{"compound": "(001)-oriented anatase TiO2 after surface hydroxylation (4.7 × 10¹⁴ terminal OH groups/cm²)", "system": "Cl atom (bonded to Ti; accepting an H bond from O; one of 2 alike) of intact adsorbed TiCl4, areal coverage of 0.78 per square nanometer", "method": "r2SCAN+rVV10", "remark": "the real surface's full reconstruction is left out; a bond of the surface opens", "bond length d(Cl-Ti) [Å]": 2.25, "H···acceptor distance of the hydrogen bond accepted from O [Å]": 2.60, "height along the surface normal, measured from the adsorbate-free slab's topmost heavy atom [Å]": 1.9}